{"compound": "trigonal BiGeTe3", "space_group": "P-31m, #162", "method": "G0W0@HSE06 with spin-orbit coupling", "E_inv (G0W0, negative for inverted bands) [eV]": 0.30, "G0W0 class margin [eV]": 0.30}